Simulation summary

With EAM (force field), we obtain for Ta₆Fe₇ (R-3m) a volume of 13.9 Å³ per atom.